Calculated properties

DFT (PBEsol) gives the (110) facet of AuCu<sub>2</sub>Zn (space group Pmm2, #25) (10.8 Å film) a DOS within ~0.2 eV of E<sub>F</sub> of 0.353 states/eV per atom.
DFT (PBEsol) gives a Bi<sub>Si</sub> center (site 2 of 5) in triclinic CaSi<sub>2</sub>O<sub>5</sub> (1 in 8) a total spin magnetic moment of the cell of 1 μ_B and a maximum spin magnetic moment on a single atom of 0.141 μ_B.
GLLB-SC gives the (100) surface of BZrN2Cl (space group I-4m2) (5.9 Å film) a calculated smallest valence-to-conduction band gap at the same k-point of 3.918 eV.
hybrid DFT (HSE06) gives a Sb<sub>Bi</sub> center in MnBiSe<sub>2</sub>I (space group C2/m, #12) (1 in 6) (remark: not the ground state) a calculated largest gap near E<sub>F</sub> of 1.993 eV, a calculated electronic gap between occupied and empty levels of 1.993 eV, a total spin magnetic moment of the cell of 30 μ_B and a maximum spin magnetic moment on a single atom of 4.562 μ_B.
DFT-LDA gives the (100) facet of Ba<sub>2</sub>SnBi<sub>2</sub> (space group Cmc2<sub>1</sub>, #36) (9.4 Å film) an ionization potential of 3.26 eV.
SevenNet-l3i5 (machine-learned potential) predicts that U<sub>2</sub>PN<sub>2</sub> (space group I4/mmm, #139) has a C44 of 4.30 GPa and a Poisson's ratio (Hill) of 0.411.
DFT (PBEsol) predicts that the (110) facet of zinc metatitanate (space group Cmc2<sub>1</sub>, #36) (11.8 Å film) has a calculated E<sub>g</sub> of 2.66 eV. When bulk ZnTiO3 (R-3) is measured, the band gap is 3.1 eV.
DFT (r2SCAN) predicts that InGa<sub>4</sub>AlAs<sub>6</sub> (space group P3, #143) has a hole conductivity effective mass (directional harmonic mean) of 0.151 m0.
PET-OMAD-S (machine-learned potential) gives the (10-11) facet of Pt<sub>6</sub>Ga<sub>8</sub>Ge (space group R-3, #148) (11.8 Å film) a surface energy σ of 1.24 J/m².
r2SCAN+D3(BJ) predicts that a neutral V<sub>Te</sub> center (site 3 of 5) in Hf<sub>3</sub>Sn<sub>2</sub>Se<sub>5</sub>Te<sub>5</sub> (space group P1, #1) (30-atom cell) has an average outward displacement of the defect's nearest neighbors of 0.387 Å and a maximum atomic displacement in the host lattice of 0.418 Å.
DFT (r2SCAN) predicts that a neutral Sn vacancy (site 5 of 6) in Sn6GeSi5 (space group P3m1) (36-atom cell, from the pure elements) has an E<sub>f</sub> of 3.60 eV.
HSEsol gives InGaAl3Sb5 (space group Imm2) a calculated smallest valence-to-conduction band gap at the same k-point of 1.233 eV.
hybrid DFT (HSE06) gives a Bi<sub>Sb</sub> center in Al<sub>2</sub>AsSb (space group R-3m, #166) (1 in 13) a DOS within ~0.4 eV of E<sub>F</sub> of 0.280 states/eV per atom.
HSE12 predicts that Ba<sub>5</sub>Ca (space group Amm2, #38) has a DOS within ~0.4 eV of E<sub>F</sub> of 1.225 states/eV per atom.
DFT (r2SCAN) gives a neutral V<sub>Sr</sub> center (5-fold site) in Sr<sub>5</sub>Ga<sub>5</sub>Bi (space group P-6m2, #187) (33-atom cell) an average outward displacement of the defect's nearest neighbors of 0.004 Å and a maximum atomic displacement in the host lattice of 0.334 Å.
DFT (r2SCAN) predicts that Ag4Ga3 (space group Fmm2) has a V/N of 17.3 Å^3/atom.
GW (G₀W₀@r2SCAN) predicts that Ga<sub>4</sub>S<sub>4</sub>TeSe (space group Imm2, #44) has a calculated E<sub>g</sub> of 3.65 eV.
DFT (r2SCAN) predicts that the (11-20) facet of CsNaPH (space group P3m1, #156) (5.1 Å film) has a surface energy σ of 0.29 J/m².
hybrid DFT (HSE06) gives a (110) film of TiTaMoIr (about 9 Å thick, with Co for the outermost Ir) a DOS within ~0.2 eV of E<sub>F</sub> of 0.476 states/eV per atom.
r2SCAN+SOC gives Sc5SbSe5 (space group C2/m) a DOS within ~0.4 eV of E<sub>F</sub> of 0.378 states/eV per atom.
DFT (r2SCAN) gives the (110) surface of TaMo (space group Pmmm) (11.7 Å film) a vacuum work function of 4.00 eV.
TASK gives the (10-11) facet of Pd<sub>3</sub>S<sub>2</sub> (space group R32, #155) (8.7 Å film) a calculated E<sub>g</sub> of 0.00 eV.
HISS predicts that the (11-20) facet of MgCdS<sub>2</sub> (space group R3m, #160) (10.2 Å film) has a calculated smallest valence-to-conduction band gap at the same k-point of 3.641 eV.
DFT (PBEsol) gives Ni<sub>5</sub>PdFe<sub>2</sub> (space group I4/mmm, #139) a DOS within ~0.4 eV of E<sub>F</sub> of 0.889 states/eV per atom, a spin polarisation in the vicinity of the Fermi level of -60.92 %, a Voigt–Reuss–Hill shear modulus of 103.5 GPa, an aggregate Young's modulus Y (VRH) of 268.0 GPa, a maximum spin magnetic moment on a single atom of 2.958 μ_B and a mixing energy relative to Ni<sub>3</sub>Fe and Pd<sub>3</sub>Fe in the Pm-3m structure of 36.95 meV/atom.
HSEsol predicts that Ta<sub>4</sub>Ir<sub>4</sub>Al<sub>7</sub>Pb (space group Fmm2, #42) (close pair) (remark: doubtful: it includes the strain energy of another functional's geometry) has a pair interaction energy (negative = attractive) of -0.195 eV.
DFT (r2SCAN) gives a neutral V<sub>In</sub> center in InAl<sub>3</sub>P<sub>4</sub> (space group P-4m2, #115) (64-atom cell) an average outward displacement of the defect's nearest neighbors of -0.254 Å and a maximum atomic displacement in the host lattice of 0.329 Å.
rVV10 predicts that a neutral Y interstitial in Y3Sc4N7 (space group R-3m) (42-atom cell, from the pure elements) (remark: doubtful: it includes the strain energy of another functional's geometry) has an E<sub>f</sub> of 6.69 eV.
AM05 predicts that Ca substituting for Mg (next to 1 Bi, 1 In and 10 Mg) in Mg14InBi (space group P-6m2) (1 in 42) (remark: doubtful: it includes the strain energy of another functional's geometry) has a ΔE<sub>sub</sub> of -0.28 eV.
DFT (r2SCAN) gives the (110) facet of BaRu<sub>2</sub>O<sub>8</sub> (space group C2/m, #12) (14.1 Å film) a surface energy σ of 0.08 J/m².
PET-OMAD-S (machine-learned potential) gives GaAlSSe2 (space group Cc) a Voigt–Reuss–Hill shear modulus of 20.24 GPa, an aggregate Young's modulus Y (VRH) of 49.53 GPa, a Poisson's ratio (Hill) of 0.223, a polycrystalline longitudinal sound velocity of 3.743 km s⁻¹, a polycrystalline transverse sound velocity of 2.234 km s⁻¹ and an elastic Debye temperature θ<sub>D</sub> of 257.1 K.
vdW-DF3-opt1 gives the (100) surface of Cd4ZnSTe4 (space group Imm2) (8.9 Å film) (remark: doubtful: the cells may differ in a second way, such as a distortion that only some of them made, so their differences needn't come from the stated change) an EA of 4.15 eV.
DFT (PBEsol) predicts that Sr<sub>4</sub>SbTe<sub>2</sub>Cl (space group I4/mmm, #139) has an elastic Debye temperature θ<sub>D</sub> of 211.6 K.